LDA on r2SCAN+rVV10 geometries run on a shorted capacitor of wurtzite GaN (0001) between NbO2-ended SrNbO3(001) electrodes, 8 cation planes thick, cubic perovskite SrNbO3 strained to fit the film, single domain (remark: not checked against measurements; an interface reacted; sensitive to the k-mesh) finished: out-of-plane electric field in the film (negative if it opposes the polarization) = 1.1 MV/cm
r2SCAN+rVV10 run on (001)-oriented polar orthorhombic HfO₂ (space group Pca2_1) between short-circuited nitrogen-terminated ZrN(111) electrodes, 8 cation planes thick, rock-salt ZrN strained to fit the film, abrupt single-domain model, polarization counted from cubic fluorite (remark: not checked against measurements; the electrode is strained by up to 6.9%; an electrode reconstructed) finished: out-of-plane electric field in the film (negative if it opposes the polarization) = 8.7 MV/cm
LDA on r2SCAN+rVV10 geometries run on a shorted capacitor of polar (Pca21) Hf0.5Zr0.5O2 (001) between W(110) electrodes, 8 cation planes thick, ordered alloy, bcc W strained to fit the film, single domain, polarization counted from cubic fluorite, with Si in place of all the outermost cations at its top interface, polarized toward the top interface (remark: not checked against measurements) finished: out-of-plane electric field in the film (negative if it opposes the polarization) = -0.7 MV/cm
TASK on r2SCAN+rVV10 geometries run on wurtzite AlN(0001) film sandwiched between Ti-terminated TiN(111) electrodes under short-circuit conditions, 8 cation planes thick, rock-salt TiN strained to fit the film, abrupt single-domain model, with 1/3 N added for each outermost cation at its top interface, polarized away from the top interface (remark: not checked against measurements) finished: out-of-plane electric field in the film (negative if it opposes the polarization) = -2.5 MV/cm
PBEsol on r2SCAN+rVV10 geometries run on wurtzite-phase Al₀.₆₇Sc₀.₃₃N(0001) layer between two platinum (111) contacts held at the same potential, 8 cation planes thick, ordered alloy with zigzag chains of the rarer cation, fcc Pt strained to fit the film, abrupt single-domain model, with Ga in place of all the outermost cations at its top interface, polarized away from the top interface (remark: not checked against measurements) finished: out-of-plane electric field in the film (negative if it opposes the polarization) = 3.1 MV/cm
PBEsol on r2SCAN+rVV10 geometries run on a shorted capacitor of tetragonal (P4mm) KNbO3 (001) between Ru-ended RuAl(001) electrodes, 16 cation planes thick, ending in NbO2 below and KO above, CsCl-type RuAl strained to fit the film, abrupt single-domain model, polarized toward the top interface (remark: not checked against measurements; the electrode is strained by up to 5.8%; sensitive to the k-mesh; carriers spilled into the film in r2SCAN+rVV10, so barriers and fields reflect a pinned band edge, not the interface) finished: out-of-plane electric field in the film (negative if it opposes the polarization) = -2.2 MV/cm
RPBE on r2SCAN+rVV10 geometries run on a shorted capacitor of wurtzite AlN (0001) between TiC(110) electrodes, 8 cation planes thick, rock-salt TiC strained to fit the film, single domain (remark: not checked against measurements; an electrode reconstructed; an interface reacted) finished: out-of-plane electric field in the film (negative if it opposes the polarization) = -2.3 MV/cm
TASK on r2SCAN+rVV10 geometries run on wurtzite Al₀.₆₇Sc₀.₃₃N(0001) film sandwiched between Ti-terminated TiN(111) electrodes under short-circuit conditions, 8 cation planes thick, ordered alloy with zigzag chains of the rarer cation, rock-salt TiN strained to fit the film, abrupt single-domain model, with Ru in place of the metal of the electrode's first plane at its top interface, polarized away from the top interface (remark: not checked against measurements; the electrode is strained by up to 5.6%; an electrode reconstructed) finished: out-of-plane electric field in the film (negative if it opposes the polarization) = -0.4 MV/cm
LDA on r2SCAN+rVV10 geometries run on shorted capacitor of monoclinic (P21/c) Hf₀.₅Zr₀.₅O₂ (001) between Ta-ended TaN(111) electrodes, 8 cation planes thick, ordered alloy, clamped to the polar phase's lattice, twofold axis a along the polar phase's long axis, rock-salt TaN strained to fit the film, abrupt single-domain model (remark: not checked against measurements; a band edge may be pinned at the Fermi level) finished: out-of-plane electric field in the film (magnitude) = 0.0 MV/cm
RPBE on r2SCAN+rVV10 geometries run on a shorted capacitor of tetragonal (P4mm) PbTiO3 (001) between RuO2-ended SrRuO3(001) electrodes, 17 cation planes thick, ending in PbO, cubic perovskite SrRuO3 strained to fit the film, abrupt single-domain model, with La in place of all the outermost cations at its top interface, polarized away from the top interface (remark: not checked against measurements; sensitive to spin; carriers spilled into the film in r2SCAN+rVV10, so barriers and fields reflect a pinned band edge, not the interface) finished: out-of-plane electric field in the film (negative if it opposes the polarization) = -2.2 MV/cm
TASK on r2SCAN+rVV10 geometries run on a shorted capacitor of polar (Pca21) Hf0.5Zr0.5O2 (001) between Mo(110) electrodes, 8 cation planes thick, ordered alloy, bcc Mo strained to fit the film, abrupt single-domain model, polarization counted from cubic fluorite, with W in place of all the outermost cations and 1 O added for each outermost cation at its top interface, polarized toward the top interface (remark: not checked against measurements) finished: out-of-plane electric field in the film (negative if it opposes the polarization) = 0.5 MV/cm
RPBE on r2SCAN+rVV10 geometries run on W/o-ZrO₂/W stack in short circuit ((001)-oriented Pca2_1 film, (110)-oriented metal), 8 cation planes thick, bcc W strained to fit the film, abrupt single-domain model, polarization counted from cubic fluorite, with 1/2 F added for each outermost cation at its top interface, polarized toward the top interface (remark: not checked against measurements) finished: out-of-plane electric field in the film (negative if it opposes the polarization) = 0.9 MV/cm
PBEsol on r2SCAN+rVV10 geometries run on Mo/o-ZrO₂/Mo stack in short circuit ((001)-oriented Pca2_1 film, (110)-oriented metal), 8 cation planes thick, bcc Mo strained to fit the film, abrupt single-domain model, polarization counted from cubic fluorite (remark: not checked against measurements) finished: out-of-plane electric field in the film (negative if it opposes the polarization) = -0.1 MV/cm
r2SCAN+rVV10 run on w-GaN(0001) capacitor with RuO₂-terminated SrRuO₃(001) electrodes under short-circuit boundary conditions, 8 cation planes thick, cubic perovskite SrRuO3 strained to fit the film, single domain (remark: not checked against measurements; an electrode reconstructed; an interface reacted) finished: out-of-plane electric field in the film (negative if it opposes the polarization) = -6.8 MV/cm
LDA on r2SCAN+rVV10 geometries run on a shorted capacitor of wurtzite AlN (0001) between Pt(111) electrodes, 8 cation planes thick, fcc Pt strained to fit the film, abrupt single-domain model, with 1 N added for each outermost cation at its top interface, polarized away from the top interface (remark: not checked against measurements; an electrode reconstructed) finished: out-of-plane electric field in the film (negative if it opposes the polarization) = -2.8 MV/cm
LDA on r2SCAN+rVV10 geometries run on short-circuited CoAl(110)/wurtzite ZnO(0001)/CoAl(110) capacitor, 8 cation planes thick, CsCl-type CoAl strained to fit the film, single domain (remark: not checked against measurements; an interface reacted; carriers spilled into the film in r2SCAN+rVV10, so barriers and fields reflect a pinned band edge, not the interface) finished: out-of-plane electric field in the film (negative if it opposes the polarization) = 5.2 MV/cm